r²SCAN+rVV10 gives an unsupported (100) nanosheet comprising 6 cationic layers of m-HfO2 (P21/c) (under +1.5% biaxial strain, clean surfaces) (remark: the same calculation in HSE06 missed its lab check; the k-mesh can miss a band edge) an ionization energy from the bulk VBM averaged over both surfaces of 8.00 eV.
r²SCAN+rVV10 gives a free-standing Hf0.5Zr0.5O2 slab (parent phase: polar orthorhombic Pca21, orientation: (101), cation layers: 4) (P ∥ c, alt. Hf/Zr planes, F⁻ ads. on (+) face, O swapped for F on (−) face, 1 each per 37 Å²) (remark: not checked against measurements; the k-mesh can miss a band edge) an ionization potential (IP) on the positive-polarization side of 7.01 eV, an IP (P⁻ surface) of 7.94 eV, a depth of the conduction band minimum below the vacuum level of the positive polar face of 2.75 eV, an electron affinity (negative polarization face) of 3.69 eV and a theoretical E_gap (counting any surface states) of 4.26 eV.
r²SCAN+rVV10 predicts that an unsupported 5-cation-layer ZrO2 (010) slab cleaved from the antipolar Pbca phase (indexed with a = 10.1 Å, b = 5.3 Å, c = 5.1 Å, no adsorbates) (remark: the same calculation in HSE06 missed its lab check; the k-mesh can miss a band edge) has an ionization energy from the bulk VBM averaged over both surfaces of 8.93 eV.